When one impact of a neutral 50 eV Ar atom on Si(100)-(2×1), with one F on each dimer atom (incident along the normal, on a line that passes 1.28 Å from F 1.5 Å above the top and 1.26 Å from Si at the top, slab at 0 K) is calculated with r2SCAN meta-GGA (remark: not checked against measurements; not converged with the k-mesh; one trajectory, not a mean), the permanent energy change of the relaxed substrate and any sputtered or scattered species at rest, referenced to the unbombarded substrate and free projectile is 10.26 eV.
When one impact of a neutral 50 eV Ar atom on fluorinated monoclinic HfO2(-111), with 18.3 F per nm² (incident along the normal, aimed at a point 0.1 Å from the highest atom, which is F, on a line that passes 0.08 Å from F 1.8 Å above the top and 0.69 Å from Hf at the top, slab at 0 K) is calculated with r2SCAN meta-GGA (remark: not checked against measurements; one trajectory, not a mean), the permanent energy change of the relaxed substrate and any sputtered or scattered species at rest, referenced to the unbombarded substrate and free projectile is 7.86 eV.